Computed values

Task: estimate the SevenNet-l3i5 (machine-learned potential) result for orthorhombic Rh$_{2}$CuNiAl$_{2}$ (Fmm2, No. 42) (remark: doubtful).
Answer: ΔH$_{mix}$ relative to RhCuAl (Fmmm) and RhNiAl (Fmmm) 10.86 meV atom⁻¹